Simulation summary

We ran PW91 on β-Si3N4 (+2% biaxial strain in the (10-10) plane) and found that its electron effective mass is 0.50 electron masses. Measurements on Si3N4 (amorphous) find an electron mass of 0.5 m_e (film, approximate value).
We ran AM05 on Au3PS3 (R3c) and found that its electron effective mass is 0.44 electron masses.